Calculated properties

orthorhombic Pb4SSe3 in Pmm2 (relaxed from Pm) was studied in r2SCAN+rVV10, where its volume equals 28.4 Å³ per atom.
Within PET-OMat-S+D3(BJ) (machine-learned potential), orthorhombic BAl3As4 in Amm2 ((100)-plane biaxial strain: -1.5%) is found to have a volume of 20.0 Å³ per atom.